Formula	Symmetry	Case	Theory	Remark	Result
FeB2 (iron boride)	P6/mmm	-	PET-OMat-S (machine-learned potential)	-	formation energy -0.08 eV atom⁻¹
SrPtSn2Ge	I4mm	-	r2SCAN	-	V/N 24.2 Å³ per atom
ordered NaInS1.5Te0.5	C2	keeping the Ag2In2S3Te lattice	PBEsol	-	avg. NN distance rNN 2.521 angstrom; average distance from the Na site to its 4 nearest neighbors 2.719 angstrom
C6H4F8N2O6	P-1	-	r2SCAN	doubtful	mh* (harmonic average over directions) 5.847 mₑ